First-principles data

At the r2SCAN+rVV10//rev-vdW-DF2 level, *MoF6 → *MoF5 + *F on Mo3Si(110) (Si-terminated) (remark: this method puts whole depositions too far uphill) shows a ΔEr (each adsorbed species calculated separately) of -1.10 eV. At the DD-RSH-CAM level, Al on the Zr site (Al_{Zr}) in tetragonal zirconium dioxide [P42/nmc] (remark: this charge state isn't settled) shows a shortest Al–O bond length, q = -1 of 1.83 angstrom and a displacement of Al from the lattice site in charge state -1 of 0.00 angstrom. At the CCSD(T)//ωB97X-D3(BJ) level, the gas-phase dissociative ionization e⁻ + ZnEt(NCO) → Zn(NCO)⁺ + C2H5 + 2 e⁻ (remark: not checked against measurements) shows a 0 K thermochemical limit for the reaction of 12.07 eV. At the HSE06 on r2SCAN geometries level, B on C's site at the 30° Shockley partial in C [Fd-3m] (Burgers vector 1/6⟨112⟩, line along ⟨110⟩, glide plane (111), core structure: glide set, with its core atoms paired along the line, one defect per 10.1 Å of line) (remark: the same calculation in r2SCAN missed its lab check in Si) shows a segregation energy to the dislocation for charge state -1, sign chosen so that positive means attraction of 0.56 eV. At the LDA on r2SCAN geometries level, the (111) intrinsic stacking fault in cubic gallium antimonide [F-43m] (electron concentration 10×10²⁰ cm⁻³) (remark: not checked against measurements) shows a fault energy per unit area of 36.5 mJ/m². At the rev-vdW-DF2 + harmonic transition-state theory level, O out-diffusion at the Ru(0001) surface (1.7 O/nm², subsurface (≤ 2.15 Å deep) → surface, most stable site of each) shows a log₁₀ rate constant (s⁻¹) at 200 °C of 8.5, a log₁₀ rate constant (s⁻¹) at 300 °C of 9.4 and a log₁₀ rate constant (s⁻¹) at 400 °C of 9.9. At the r2SCAN+rVV10//rev-vdW-DF2 level, the reaction cyclo[CCH(O)CH2CH2CCHCH2CH]* + O* → cyclo[CCH(O)CH2CH2CCHCHCH]* + OH* on Rh(111) (remark: not checked against measurements; the slab's lower magnetic state isn't used) shows a ΔEr (each adsorbed species calculated separately) of -0.48 eV. According to B2GP-PLYP-D3(BJ)//ωB97X-D3(BJ), the gas-phase dissociation CoH(CO)3 → CoH(CO)2 + CO (remark: not checked against measurements; the double hybrid and the other functionals disagree) has a dissociation energy at 0 K of 2.54 eV. At the harmonic transition-state theory on r2SCAN+rVV10//rev-vdW-DF2 level, the surface reaction MoCl4(ads) + SiCl3(ads) → MoCl3(ads) + SiCl4(ads) on Si-terminated tetragonal MoSi2(112) (remark: the same calculation in rev-vdW-DF2 missed its lab check on barriers; the surface itself rearranges; only an estimate, as no saddle converged) shows a log10(kf/s⁻¹) at 200 °C, per site at unit coverages of -4.7, a log10(kf/s⁻¹) at 300 °C, per site at unit coverages of -1.8, a log10(kf/s⁻¹) at 400 °C, per site at unit coverages of 0.3 and a log10 of the reverse rate constant in s⁻¹ at 300 °C, per site at unit coverages of -7.1. According to r2SCAN ΔSCF on r2SCAN+rVV10 geometries, a surface Ni atom (bonded to 6 Al and 4 Ni, and to O of the adsorbate; 0.2 Å below the adsorbate-free surface's top heavy atom; one of 2 alike) beside reacted O2 (split into 2 × O (on Al and Ni)) on bare, unpassivated (110) NiAl (1.08 nm⁻² coverage) (remark: its lab check passed, but had no case like this; other products may be lower) has an EB(Ni 2p3/2) (EF = 0, calibrated to one experimental line) of 852.50 eV, a XPS chemical shift of Ni 2p3/2 from the substrate component of -0.38 eV, an initial-state contribution to the Ni 2p3/2 core-level shift relative to the substrate peak of -0.16 eV and a relaxation contribution to the Ni 2p3/2 chemical shift with respect to the substrate peak of -0.22 eV. According to transition-state theory on HSE06-D3(BJ)//r2SCAN+rVV10, the reaction SiHCl3(g) → SiHCl2* + Cl* (dissociative adsorption; the two halves go to the two atoms of one dimer) at whichever two nearby dimer atoms give the lowest path (bare Ge and bare Ge) on silicon (001) with a three-layer germanium overlayer and a clean (2×1) surface (A = 2.36 nm² per surface cell) (remark: r2SCAN+rVV10 missed its lab check on barriers) has a log10(k/s⁻¹) from the adsorbed state at 800 °C of 9.7 and a log10(k/s⁻¹) from the adsorbed state at 1000 °C of 10.0. According to r2SCAN+SOC, YNi12B6 [R-3m] (r2SCAN structure) has a vF (Fermi-surface average) of 3.09 ×10⁵ m/s.